Calculated properties

* low-cristobalite SiO₂(101) carrying 4.9 surface-bound NH₂ species per nm², reaction N-H* + HfCl4 → N-HfCl3* + HCl, 1.63 nm² cell, gas at 10 Pa: transition-state theory on optB88-vdW//r²SCAN+rVV10 (remark: not checked against measurements; the slab has a lower form; the surface is metastable, as it has a lower form) Ea for desorption of the gaseous product (Arrhenius, 250 °C) 0.27 eV, log10 of the first-order rate constant for desorption of the gaseous product in s⁻¹ at 250 °C 12.7
* amorphous Al2O3 with 7.2 OH per nm², reaction O-H* + Mo(MeCp)(CO)2(NO) → O-Mo(CO)2(NO)* + MeCpH (Mo(MeCp)(CO)2(NO) = dicarbonyl(methylcyclopentadienyl)(nitrosyl)molybdenum), 1.11 nm² cell, gas at 10 Pa: transition-state theory on optB88-vdW//r²SCAN+rVV10 (remark: not checked against measurements; one patch of a glass that a learned potential made; the slab has a lower form; with estimated vibrations) Ea for desorption of the gaseous product (Arrhenius, 250 °C) 0.84 eV, log10 of the first-order rate constant for desorption of the gaseous product in s⁻¹ at 250 °C 9.6